DFT results

In₃GaPAs₃ (space group Pmm2, No. 25) by r²SCAN (remark: without LO-TO splitting) → highest zone-center phonon frequency 321 cm⁻¹
GaAlPSb (space group P3m1) by PBE (remark: without LO-TO splitting) → highest zone-center phonon frequency 365 cm⁻¹
GeHfO₄ (space group Cmmm, No. 65), -2.4% uniaxial deformation along [001] by SevenNet-l3i5 (machine-learned potential) (remark: without LO-TO splitting) → highest zone-center phonon frequency 761 cm⁻¹
tantalum(IV) telluride (TaTe₂), freestanding sheet by PBE (remark: without LO-TO splitting) → highest zone-center phonon frequency 217 cm⁻¹